Computed values

Task: estimate the DFT-LDA result for a 2D sheet of PbSn₃O₄ (Amm2, #38) (2-layer).
Answer: mean electron mass 0.36 m_e

Task: estimate the DFT-LDA result for a 2D sheet of Bi₄Sb₂Te₉ (C2/m, #12) (2-layer).
Answer: electron affinity 4.65 eV

Task: estimate the RPBE result for MnZnPd2 (Pmmm).
Answer: net moment 1.11 μB/atom

Task: estimate the DFT (PBE) result for a 2D sheet of ordered Sn₀.₅Ge₀.₅Se (remark: doubtful).
Answer: electron affinity 3.32 eV

Q: What does r2SCAN meta-GGA give for HfPb₂Si₃N₈ (Pm, #6) (remark: doubtful: it includes the strain energy of another functional's geometry)?
A: The energy of mixing from Pb3Si3N8 and Hf3Si3N8 in the P-6 structure is 0.267 meV/atom.

Task: estimate the PW91 result for TiIrSi₂ (Pmn2₁, #31) (remark: doubtful: it includes the strain energy of another functional's geometry).
Answer: energy of formation -0.57 eV/atom

Task: estimate the PBE+D4 result for the (101̄0) AgHF₂ surface (R3̄m, #166) (film 6.7 angstroms in thickness).
Answer: electron affinity 5.45 eV

Task: estimate the PBE+D3(BJ) result for PdTiMoSe₆ (Cm, #8).
Answer: calculated band gap 0.00 eV